Simulation summary

Q: What does r2SCAN give for WRe2N3 (space group P4/mmm)?
A: The calculated electronic band gap is 0.00 eV.

Q: What does r2SCAN give for B3 ZnO?
A: The calculated electronic band gap is 1.13 eV.
Measurements on it find a band gap of 3.27 eV (zinc blende).

Q: What does r2SCAN give for Al8CO4N4 (space group P1)?
A: The calculated electronic band gap is 3.96 eV.

Task: estimate the HSE06 result for YBi(BO3)2 (space group Pmn2_1).
Answer: calculated electronic band gap 4.74 eV

Task: estimate the HSE06 result for Li2BiSbO6 (space group C2).
Answer: calculated electronic band gap 3.39 eV

Task: estimate the r2SCAN result for TiRu4AlGe2 (space group I4/mmm).
Answer: calculated electronic band gap 0.00 eV

Q: What does r2SCAN give for Li4Be4Sb3As (space group I-42m)?
A: The calculated electronic band gap is 1.45 eV.

Q: What does an optimally tuned hybrid with spin-orbit coupling give for HgZn4Te5 (space group R3m)?
A: The calculated electronic band gap is 1.25 eV.